The reaction O-Fe(iPr-amd)* + H2S → O-Fe(SH)* + HiPr-amd (co-reactant's ligand exchange; following O-H* + Fe(iPr-amd)2 → O-Fe(iPr-amd)* + HiPr-amd; the grafted Fe is bonded to one O and one OH of the surface; iPr-amd = N,N'-diisopropylacetamidinato) on hydroxylated α-cristobalite SiO2(101) with 4.9 single silanols per nm² (1.63 nm² cell) was studied in transition-state theory on rev-vdW-DF2//r2SCAN+rVV10 (remark: r2SCAN+rVV10 missed its lab check on barriers; the products lie above the transition state), where its common logarithm of the barrier-crossing frequency per free site, in s⁻¹, from the gas at 1 Torr and 300 °C equals 4.8, its common logarithm of the barrier-crossing frequency per free site, in s⁻¹, from the gas at 1 Torr and 400 °C equals 4.5, its log10 k (s⁻¹) for barrier crossing from the adsorbed state, 100 °C equals 9.4, its log10 k (s⁻¹) for barrier crossing from the adsorbed state, 200 °C equals 10.0, its log10 k (s⁻¹) for barrier crossing from the adsorbed state, 300 °C equals 10.4 and its log10 k (s⁻¹) for barrier crossing from the adsorbed state, 400 °C equals 10.7.

Within r2SCAN ΔSCF, a Ga atom (neighbours O at 1.82, 1.83, 1.84 and 1.98 Å; nearest metal Ga at 3.11 Å; 2.52 Å from the defect) at interstitial H (charge +1; as a hydroxyl; nearest metals Zn at 2.4 Å, Ga at 2.5 Å, In at 2.6 Å, In at 2.8 Å and In at 2.9 Å) in amorphous indium gallium zinc oxide with an atomic ratio of In:Ga:Zn = 4:1:1 (remark: not checked against measurements; a learned potential made the glass; without the cell's charged background, about 0.2 eV higher per unit of positive charge) is found to have a Ga 2p XPS binding energy shift vs. the mean over Ga atoms in the defect-free film of 0.58 eV.

the reaction Pt(CH3)2(cod)* + O* → Pt(CH2)(CH3)(cod)* + OH* on Pt(111) (cod: 1,5-cyclooctadiene) was studied in harmonic transition-state theory on r2SCAN+rVV10//rev-vdW-DF2 (remark: the same calculation in rev-vdW-DF2 missed its lab check on barriers; an adsorbate's ring lies on the surface, and has nearly left its metal; a lower path, on which other bonds change too, may exist; a much lower path may exist), where its log10(k_rev/s⁻¹) at 300 °C, per site at unit coverages equals -2.9.

Within optB88-vdW//rev-vdW-DF2, the reaction Rh(cod)(Cp)* → Rh(cyclo[CCH2CH2CHCHCH2CH2CH])(Cp)* + H* on Rh(211) precovered with 1.1 (Cp) per nm² (1.78 nm² cell, cod: 1,5-cyclooctadiene) (remark: the same calculation in rev-vdW-DF2 missed its lab check on clean surfaces' barriers) is found to have a transition-state energy referenced to the vapour-phase reactant of -1.68 eV and a transition-state energy relative to that on the clean surface, both referenced to the gas phase of 0.97 eV.